According to vdW-DF-cx, a sheet of In2ClBr (Amm2) (3 layers) (remark: doubtful) has an IP of 4.4 eV.

According to r²SCAN, ordered Zr0.5Ti0.5Si2 (Amm2, orthorhombic) has a mean atomic volume of 15 Å3/atom.